First-principles data

HSE06 predicts that the (C_O–La_Hf) defect complex in ZrHfO4 [Pc] (polar orthorhombic phase, Hf and Zr in alternate (001) planes, charge 0, spin 1/2, on the O site with 2 Hf and 2 Zr at a mean 2.19 Å, about C1 symmetry, nucleus: Zr with 6 O at 2.05 to 2.18 Å and 1 C at 2.59 Å, 2.59 Å from the atom with the most spin) (remark: this charge is never the stable one; the isotropic part is numerically unsure by about 3 MHz; the isotropic part lacks core polarization) has a ⁹¹Zr principal hyperfine coupling constant of smallest magnitude of -25.8 MHz, an A(⁹¹Zr) principal value (middle in magnitude) of -28.8 MHz and a zirconium-91 principal hyperfine coupling (largest in magnitude) of -53.9 MHz.